First-principles data

CoFeAs (space group No. 216) was studied in r²SCAN, where its E_f equals -0.15 eV atom⁻¹.

Within r²SCAN, Ru4Cu3O12 (space group No. 204) is found to have an E_f of -1.02 eV atom⁻¹.